Computed values

two paired substitutional Sc on Al sites at the 180° domain boundary on the (11-20) plane in wurtzite AlN, armchair inversion domain wall kept flat as it moves, net defect charge 0, positions (0.333, 0.667, 0) and (-0.333, 0.333, -0.5) in the non-polar parent unit cell, 107 Å² of wall per defect pair by PBEsol on r2SCAN+rVV10 geometries (remark: not checked against measurements) -> highest overall energy barrier for domain-wall motion past the defect in the easier direction 1.996 eV, largest overall uphill energy for the domain wall to get past the defect, harder of the two directions 2.015 eV, pristine-wall migration barrier for the same area of wall 1.873 eV
(Y_Hf, V_O) defect pair at the 180° domain wall parallel to (100) in the polar orthorhombic Pca2₁ phase of HfO2, wall without tetragonal-mode reversal or polar-layer shift, moving with O kept inside its metal tetrahedron, one q = +1 complex per 51 Å² of wall, located at (0.5, 0, 0.5) and (0.25, -0.25, 0.25) in the non-polar parent cell, 3-fold O site by HSE06 on r2SCAN+rVV10 geometries (remark: not checked against measurements; the wall slides freely from some places; the fixed cell favours places midway through a step; depends on the cell's width; uncorrected for its images' field, which can attract the wall) -> highest overall energy barrier for domain-wall motion past the defect in the easier direction 0.780 eV, largest overall uphill energy for the domain wall to get past the defect, harder of the two directions 0.988 eV